DFT results

| formula | space group | functional | bulk modulus B$_0$ [GPa] |
|---|---|---|---|
| As$_4$Te$_3$ | R$\bar{3}$m | r²SCAN+rVV10 | 40 |